First-principles data

Calculations on an F atom (in a molecule with no bond to the surface; bonded to Cl; accepting an H bond from O; one of 2 alike) of intact adsorbed ClF3 on InGaZnO$_4$ (amorphous, 6.9 surface OH per nm²) (surface concentration Γ = 0.86 nm⁻²) with r²SCAN on r²SCAN+rVV10 geometries (remark: one small patch, and a learned potential made the glass; the surface is metastable, as it has a lower form; at best metastable, as a reacted form is lower; less sure, as electrons probably drifted into a level that the hole pulls down; a charge-transfer final state, so the main line may lie higher) yield a net Bader charge of the core-ionized fluorine atom, core-hole charge included of 0.07 e and an extra electrons in the adsorbate's Bader volumes with the core hole relative to the ground state (overestimate of charge transfer) of 0.43.

Calculations on an F atom (in F4W; bonded to W, and to Zr of the surface; F-W 1.99 Å, F-surface Zr 2.26 Å) of the adsorbed product of the step WF5* → WF4* + F* (earlier: WF6 dissociates at its bond to F) on pristine ($\bar{1}$11) facet of m-ZrO$_2$ (surface concentration Γ = 0.75 nm⁻²) with r²SCAN on r²SCAN+rVV10 geometries (remark: the product may have lower forms) yield a Bader atomic charge q(F) in the electronic ground state of -0.72 e, a net Bader charge of the core-ionized fluorine atom, core-hole charge included of 0.00 e and an extra electrons in the adsorbate's Bader volumes with the core hole relative to the ground state (overestimate of charge transfer) of 0.29.

With DFT (r2SCAN), we obtain for Y at the Hf position adjacent to F at the O position in HfZrO$_4$ (HZO) [Pc, no. 7] (polar orthorhombic phase, Hf and Zr in alternate (001) planes, charge -2, on the O site with 2 Zr at 2.04 to 2.16 Å and 1 Hf at 2.13 Å, atom: F with 2 Zr at 2.18 to 2.19 Å, 1 Y at 2.35 Å and 4 O at 2.51 to 2.66 Å, part of the defect) a ground-state q$_{Bader}$(F) of -0.82 e.

With r²SCAN on r²SCAN+rVV10 geometries, we obtain for an F atom (in ClF, which has no bond to the surface; bonded to Cl) of reacted ClF3 (split into ClF2 (with no bond to the surface) and F (on H)) on NH$_2$-terminated AlN(0001) with NH$_3$ replacing NH$_2$ on one in four of the top Al atoms (surface concentration Γ = 1.00 nm⁻²) (remark: the slab has an unscreened polarization field; other products may be lower; less sure, as electrons probably drifted into a level that the hole pulls down) a net Bader charge of the core-ionized fluorine atom, core-hole charge included of 0.08 e and an extra electrons in the adsorbate's Bader volumes with the core hole relative to the ground state (overestimate of charge transfer) of 0.16.

With DFT (r2SCAN), we obtain for an additional F atom in a-W$_{36}$Si$_{14}$N$_{50}$ (in one cell, at the most stable site, with nearby atoms W 2.10, W 2.17, N 2.45 Å away) (remark: a learned potential made the glass) a partial charge on fluorine from Bader analysis of -0.73 e, a partial atomic volume Ω_F (rough estimate) of 4.0 Å^3, a change in the cell's magnetic moment on adding F of 0.08 μ_B and a largest single-atom displacement in the host matrix (species: N) of 0.25 Å.

With r²SCAN on r²SCAN+rVV10 geometries, we obtain for an F atom (bonded to Si of the surface; accepting an H bond from F) of reacted F2 (split into F (on Si) and HF (with H from the slab, with no bond to the surface)) on 4H-SiC(0001), with one H on each top Si atom (coverage 1.02 per nm²) (remark: other products may be lower) a Bader atomic charge q(F) in the electronic ground state of -0.86 e, a net Bader charge of the core-ionized fluorine atom, core-hole charge included of -0.05 e and an extra electrons in the adsorbate's Bader volumes with the core hole relative to the ground state (overestimate of charge transfer) of 0.17.

Calculations on an F atom (in HF, which has no bond to the surface; bonded to H; donating an H bond to F) of reacted F2 (split into HF (with H from the slab, with no bond to the surface) and F (on Ge)) on H–Ge(100)(2×1) with one Ge–H bond per dimer atom (surface concentration Γ = 0.78 nm⁻²) with r²SCAN on r²SCAN+rVV10 geometries (remark: other products may be lower) yield a Bader atomic charge q(F) in the electronic ground state of -0.83 e, a net Bader charge of the core-ionized fluorine atom, core-hole charge included of -0.04 e and an extra electrons in the adsorbate's Bader volumes with the core hole relative to the ground state (overestimate of charge transfer) of 0.11.

Calculations on an F atom (bonded to Hf; one of 2 alike) of intact adsorbed HfF4 on NH$_2$-, OH- and NH-terminated amorphous Si$_2$N$_2$O (1.7, 3.4 and 3.4 per nm², respectively) (surface concentration Γ = 0.85 nm⁻²) with r²SCAN on r²SCAN+rVV10 geometries (remark: one small patch, and a learned potential made the glass; the surface is metastable, as it has a lower form) yield a Bader atomic charge q(F) in the electronic ground state of -0.69 e, a net Bader charge of the core-ionized fluorine atom, core-hole charge included of 0.05 e and an extra electrons in the adsorbate's Bader volumes with the core hole relative to the ground state (overestimate of charge transfer) of 0.13.

With r²SCAN on r²SCAN+rVV10 geometries, we obtain for an F atom (bonded to Mo; one of 5 alike) of intact adsorbed MoF6 on β-Si3N4(0001) with 6.0 OH and 6.0 NH per nm² (coverage 0.67 per nm²) (remark: the surface is metastable, as it has a lower form; a bond of the surface opens; less sure, as electrons probably drifted into a level that the hole pulls down) a net Bader charge of the core-ionized fluorine atom, core-hole charge included of 0.04 e and an extra electrons in the adsorbate's Bader volumes with the core hole relative to the ground state (overestimate of charge transfer) of 0.29.

Calculations on an F atom (bonded to S; F-S 1.57 Å; one of 2 alike) of intact adsorbed SF4 on clean Cu(111) surface (surface concentration Γ = 1.14 nm⁻²) with r²SCAN on r²SCAN+rVV10 geometries yield a Bader atomic charge q(F) in the electronic ground state of -0.66 e, a net Bader charge of the core-ionized fluorine atom, core-hole charge included of 0.01 e and an extra electrons in the adsorbate's Bader volumes with the core hole relative to the ground state (overestimate of charge transfer) of 0.85.

Calculations on an F atom (bonded to Ge of the surface; accepting an H bond from O) of reacted XeF2 (split into Xe (with no bond to the surface), F (on Ge) and F (on Si)) on dimer-reconstructed Si$_{0.5}$Ge$_{0.5}$(100) bearing OH on Si and H on Ge in all dimers, in an alternating left-right pattern along the row (surface concentration Γ = 0.82 nm⁻²) with r²SCAN on r²SCAN+rVV10 geometries (remark: one random arrangement of the alloy; other products may be lower) yield a Bader atomic charge q(F) in the electronic ground state of -0.77 e, a net Bader charge of the core-ionized fluorine atom, core-hole charge included of -0.04 e and an extra electrons in the adsorbate's Bader volumes with the core hole relative to the ground state (overestimate of charge transfer) of 0.25.

Calculations on F on O's site next to Sc on Hf's site in monoclinic HfO2 [P21/c] (charge 0, on the O site with 3 Hf at 2.04 to 2.14 Å, atom: F with 2 Hf at 2.13 to 2.25 Å, 1 Sc at 2.19 Å and 4 O at 2.52 to 2.76 Å, part of the defect) with DFT (r2SCAN) yield a ground-state q$_{Bader}$(F) of -0.79 e.

With r²SCAN on r²SCAN+rVV10 geometries, we obtain for an F atom (bonded to 3 Co of the surface) of the adsorbed product of the step WF6 → WF5* + F* on clean Co(0001) surface (surface concentration Γ = 1.19 nm⁻²) (remark: the product may have lower forms) a Bader atomic charge q(F) in the electronic ground state of -0.69 e, a net Bader charge of the core-ionized fluorine atom, core-hole charge included of -0.05 e and an extra electrons in the adsorbate's Bader volumes with the core hole relative to the ground state (overestimate of charge transfer) of 0.43.

With r²SCAN on r²SCAN+rVV10 geometries, we obtain for an F atom (in F4Mo; bonded to Mo; F-Mo 1.83 Å) of reacted MoF6 (split into F4Mo (on Ga and O) and 2 × F (on Ga)) on beta-Ga$_2$O$_3$ (010) (clean surface) (surface concentration Γ = 0.73 nm⁻²) (remark: the surface is metastable, as it has a lower form; other products may be lower; less sure, as electrons probably drifted into a level that the hole pulls down) a net Bader charge of the core-ionized fluorine atom, core-hole charge included of 0.06 e and an extra electrons in the adsorbate's Bader volumes with the core hole relative to the ground state (overestimate of charge transfer) of 0.58.

Calculations on interstitial F in hexagonal WC (tungsten carbide) [P$\bar{6}$m2, no. 187] (ground-state configuration, F adjacent to 3 W and 6 C) with DFT (r2SCAN) yield a q$_{Bader}$(F) of -0.72 e and a volume of the F atom's Bader basin of 6.2 Å^3.